DFT results

r2SCAN ΔSCF on r2SCAN+rVV10 geometries run on bare Si(100), with buckled dimers (p(2×2)), surface Si atom (bonded to 3 Si, and to C of the adsorbate; 0.3 Å below the adsorbate-free surface's top heavy atom) beside reacted AlHMe2 (split into CH4Al (on Si) and CH3 (on Si)), coverage 0.85 per nm² (remark: its lab check passed, but had no case like this; other products may be lower) finished: silicon 2p3/2 ionisation energy referred to the adsorbate-free surface's vacuum level after calibration against a single measured line = 104.16 eV, Si 2p3/2 chemical shift referenced to the substrate's own Si 2p3/2 line = -0.08 eV, initial-state contribution to the Si 2p3/2 core-level shift relative to the substrate peak = -0.28 eV, screening component of the substrate-referenced silicon 2p3/2 binding-energy shift = 0.20 eV